First-principles data

Calculations on Li3AgTe2 [Cmcm] (anion: Te) with r2SCAN yield an energy of hydrolysis to H2Te of -0.01 eV per H₂O.